{"compound": "C2 on O-precovered Rh(111) (7.9 O/nm²)", "system": "cell cross-section 1.01 nm^2", "method": "RPBE//rev-vdW-DF2", "remark": "the same calculation in rev-vdW-DF2 missed its lab check on clean surfaces; the layer rearranges into a higher form than its reference, and a lower one may exist; the search may have missed a lower arrangement of the layer", "formation energy (reference species: CH4(g), H2(g)) [eV]": 6.07, "shift in adsorption energy vs. the clean surface (positive if weaker) [eV]": 1.90}
{"compound": "interstitial O in the Si4O5N2/Si(001) interface region", "system": "5.0 Å into the amorphous Si4O5N2 from interface 2, bonded to 1 N + 1 Si at charge 0, bonded to 2 Si at charge -2", "method": "HSE", "remark": "one site in one model; its depth differs with its charge; this method missed its lab check; includes rebonding", "total mass-weighted displacement, 0/-2 [amu^½ Å]": 15.5}